Computed values

1. Nb2SeS3Br4 in Cm: PBE+D3(BJ) mean distance from Se to its nearest neighbour 2.166 Å, mean distance from S to its nearest neighbour 2.072 Å